DFT results

α-NaOH in Cmcm by DFT-HSE06 → computed bandgap energy 4.92 eV
post-perovskite CaPtO₃ by vdW-DF3-opt2 → magnetic moment 0.00 μB per atom
Sr₂LaOsO₆ in P2₁ by DFT-r2SCAN → E_form -2.66 eV/atom
Li₂BeF₄ in Fd-3m by G0W0 from r2SCAN → computed difference between the direct and fundamental G0W0 band gaps without excitonic effects 0.00 eV
BeSiO3 in Pbcm by G0W0 from r2SCAN → computed difference between the direct and fundamental G0W0 band gaps without excitonic effects 0.20 eV
Li₅Cu₃S₄ in P-43m by r2SCANh → computed smallest valence-to-conduction band separation at the same k-point 2.71 eV, density ρ 3.40 g/cc, energy relative to competing phases 10 meV atom⁻¹
LiEu₂ZnIn₂ in P-6m2 by DFT-r2SCAN → density ρ 6.40 g/cc, energy relative to competing phases 71 meV atom⁻¹, atomization energy per atom 2.43 eV/atom, total density of states (TDOS) at EF 0.82 per eV per atom
NbNiBe2 in R-3m by DFT-r2SCAN → average volume per atom 11.0 A^3/atom